Simulation summary

We ran rVV10 on a freestanding sheet of ordered Hf0.5Ti0.5SSe (P2/m) (1 ML) and found that its IP is 5.67 eV. We ran PBE on the ordered Ge0.25Si0.75 (100) surface (C2) (d_slab = 10.1 Å, hydrogen termination) and found that its IP is 4.25 eV. When a freestanding sheet of TiPI (P3m1) (2 monolayers) is calculated with PBE (remark: doubtful), the IP is 3.81 eV. We ran PBEsol on the Ti2PtPdSi2 (100) surface (Pmn21) (t_film = 3.8 Å) and found that its IP is 4.43 eV. We ran PBE+D3(BJ) on the CdSb (010) surface (Pbca) (t_film = 4.1 Å) and found that its IP is 4.36 eV. When the ordered Hg0.5Zn0.5Se0.5Te0.5 (11-20) surface (R3m) (t_film = 6.5 Å) is calculated with rSCAN, the IP is 5.60 eV. When the rock-salt LiCl (001) surface (Fm-3m) (t_film = 10.1 Å) is calculated with revTPSS, the IP is 7.13 eV. When a freestanding sheet of ordered Hf0.8Zr0.2Se2 (C2/m) (1 ML) is calculated with LDA, the IP is 5.91 eV. When the (11-20) surface of Al2CTe (R3m) (5.4 Å film) is calculated with PBE, the IP is 4.36 eV. When the (010) surface of Bi2Sb2Se3Te3 (Cm) (8.4 Å film) is calculated with PBE+D3, the IP is 5.13 eV. When the anti-CdCl2-type Cs2O (11-20) surface (t_film = 14.4 Å) is calculated with PBEsol, the IP is 2.23 eV. When the NaBiO2 (001) surface (C2/c) (t_film = 4.8 Å) is calculated with PBEsol, the IP is 4.82 eV. We ran PBE on the Ga3PAs2 (11-20) surface (P3m1) (t_film = 3.9 Å) and found that its IP is 5.19 eV. When the rock-salt PbTe (001) surface (Fm-3m) (t_film = 9.6 Å) is calculated with PBE, the IP is 4.66 eV. Experimentally, PbTe (Fm-3m) has an ionisation energy of 5 eV (sum of gap and electron affinity). We ran r2SCAN+rVV10+SOC on the cubic SrCl2 (111) surface (t_film = 12.0 Å) and found that its IP is 7.58 eV. We ran HSE06@PBE on a (100)-oriented slab of ZrO2 (thickness ≈ 10 Å) and found that its IP is 8.53 eV. When the ordered Mg0.2Cd0.2Zn0.6Se (11-20) surface (R3m) (t_film = 8.2 Å) is calculated with PBE+D3, the IP is 5.85 eV. We ran PBE+D3(BJ) on the hexagonal GaP (10-10) surface (t_film = 13.5 Å) and found that its IP is 5.23 eV. In the lab, GaP (F-43m) shows an ionisation energy of 5.83 eV (photothreshold). When the (010) surface of CdBiO2Br (P21/m) (8.4 Å film) is calculated with HSE06, the IP is 7.06 eV. We ran PBE on the (10-10) surface of wurtzite ZnSe (P63mc) (10.5 Å film) and found that its IP is 5.69 eV. When ZnSe (F-43m) is measured, the ionisation energy is 6.76 eV. When a freestanding sheet of litharge (PbO) (2 monolayers) is calculated with RPBE, the IP is 4.15 eV. When the (001) surface of stishovite (SiO2) (t_film = 8.1 Å) is calculated with revPBE, the IP is 6.70 eV. Experimentally, SiO2 (amorphous) has an ionisation energy of 9.4 eV. We ran PBEsol on the LaSO (110) surface (Cmce) (t_film = 8.0 Å) and found that its IP is 3.65 eV. When the MgZn2S3 (11-20) surface (R3m) (t_film = 3.8 Å) is calculated with r2SCAN+rVV10, the IP is 6.69 eV. When a freestanding sheet of 3R-MoSe2 (1 ML) is calculated with PBE+D3(BJ), the IP is 5.28 eV. When the zinc-blende CdSe (110) surface (F-43m) (t_film = 13.1 Å) is calculated with HSE06, the IP is 6.27 eV. As measured, CdSe (phase not stated) has an ionisation energy of 6.62 eV (single crystal, (110) face, 1x1 surface). When the ordered Sc0.75In0.25N (010) surface (C2/m) (t_film = 8.1 Å) is calculated with PBE, the IP is 3.77 eV. We ran optB88-vdW on the CsSc3Au2Te6 (110) surface (C2/m) (t_film = 4.0 Å) and found that its IP is 5.07 eV. When a freestanding sheet of ordered Hf0.25Ti0.75NCl (Cmm2) (2 monolayers) is calculated with LDA (remark: doubtful), the IP is 6.59 eV. We ran r2SCAN on the (100) surface of Ga5P3As2 (I-4m2) (4.0 Å film) and found that its IP is 5.53 eV. We ran PBE0@PBE on a freestanding sheet of ordered Bi2Te1.5S1.5 and found that its IP is 6.20 eV. When the (0001) surface of Y2O3 (R-3c) (10.0 Å film) is calculated with PBE, the IP is 3.54 eV.